First-principles data

## gas-phase dissociation LaH(OEt)2⁻ → La(OEt)2 + H⁻
ωB97M-V//ωB97X-D3(BJ) results
remark: not checked against measurements
dissociation energy at 0 K: 2.56 eV

## gas-phase dissociation Zr(OMe)4(SMe2)⁺ → Zr(OMe)4 + Me2S⁺
ωB97M-V//ωB97X-D3(BJ) results
remark: not checked against measurements
dissociation energy at 0 K: 1.08 eV

## gas-phase dissociation Co(C2Me2)(CO)2(NO)⁻ → Co(C2Me2)(CO)2⁻ + NO, C2Me2: 2-butyne
ωB97M-V//ωB97X-D3(BJ) results
remark: not checked against measurements; the double hybrid and the other functionals disagree; spin-contaminated
dissociation energy at 0 K: 0.51 eV

## the gas-phase dissociation ScCp2(SiH3)⁻ → ScCp2 + SiH3⁻
ωB97M-V//ωB97X-D3(BJ) results
remark: not checked against measurements
dissociation energy at 0 K: 1.78 eV

## the gas-phase dissociation Co(vtms)(CO)2(NO)⁺ → Co(vtms)(CO)2⁺ + NO, vtms: vinyltrimethylsilane
ωB97M-V//ωB97X-D3(BJ) results
remark: not checked against measurements; far from the other functionals; spin-contaminated
dissociation energy at 0 K: 0.68 eV

## gas-phase dissociation CrO2H(NMe2)⁻ → Cr(O)H(NMe2)⁻ + O
ωB97M-V//ωB97X-D3(BJ) results
remark: not checked against measurements; unsure, as CCSD(T) disagrees; the double hybrid and the other functionals disagree
dissociation energy at 0 K: 5.43 eV

## the gas-phase dissociation TiF4(CO)⁻ (in loosely held pieces) → TiF3(CO) + F⁻
ωB97M-V//ωB97X-D3(BJ) results
remark: not checked against measurements
dissociation energy at 0 K: 3.83 eV

## gas-phase dissociation WO2(NEt2)2⁺ → WO2(NEt2) + NEt2⁺ (rearranged)
ωB97M-V//ωB97X-D3(BJ) results
remark: not checked against measurements
dissociation energy at 0 K: 1.00 eV

## gas-phase dissociation Hf(allyl)(NMe2)3⁻ → Hf(NMe2)3⁻ + allyl
ωB97M-V//ωB97X-D3(BJ) results
remark: not checked against measurements
dissociation energy at 0 K: 3.06 eV

## gas-phase dissociation MoCl5(hmds)⁺ (rearranged) → MoCl4(hmds)⁺ + Cl, hmds: bis(trimethylsilyl)amido
ωB97M-V//ωB97X-D3(BJ) results
remark: not checked against measurements; the ion is at best metastable
dissociation energy at 0 K: 1.23 eV

## gas-phase dissociation La(NH2)(OiPr)2⁻ → La(NH2)(OiPr)⁻ + OiPr
ωB97M-V//ωB97X-D3(BJ) results
remark: not checked against measurements
dissociation energy at 0 K: 4.49 eV

## gas-phase dissociation SeMe(OtBu)⁻ → SeMe⁻ + OtBu
ωB97M-V//ωB97X-D3(BJ) results
remark: not checked against measurements
dissociation energy at 0 K: 0.96 eV

## gas-phase dissociation SiCpF2⁻ → SiCpF + F⁻
ωB97M-V//ωB97X-D3(BJ) results
remark: not checked against measurements
dissociation energy at 0 K: 3.16 eV

## gas-phase dissociation LaCl2(OtBu)⁺ → LaCl2 + OtBu⁺ (rearranged)
ωB97M-V//ωB97X-D3(BJ) results
remark: not checked against measurements
dissociation energy at 0 K: 1.96 eV

## gas-phase dissociation Co(CO)(NO)(PMe3)⁻ → Co(NO)(PMe3)⁻ + CO
ωB97M-V//ωB97X-D3(BJ) results
remark: not checked against measurements; far from the other functionals; spin-contaminated; a structure keeps a stray imaginary mode
dissociation energy at 0 K: 1.77 eV

## gas-phase dissociation Ge(dmae)2⁺ → Ge(dmae) + dmae⁺ (rearranged), dmae: 2-dimethylaminoethoxo
ωB97M-V//ωB97X-D3(BJ) results
remark: not checked against measurements
dissociation energy at 0 K: 2.33 eV